Simulation summary

| crystal | system | functional | remark | excess specific resistance relative to the clean boundary [fΩ m²] | ASR (area-specific resistance) [fΩ m²] | mean electron reflectance [%] | G/A (Landauer) [×10¹⁵ S/m²] |
|---|---|---|---|---|---|---|---|
| Sn at the symmetric Σ5 (210)[001] tilt GB in W (bcc) | dopant on W site, 1.11 dopant atoms/nm² | PBEsol with spin–orbit coupling + Landauer transport | the same calculation in r2SCAN missed its lab check on pure metals' clean boundaries; may not be converged | 0.080 | 1.67 | 57.0 | 0.3405 |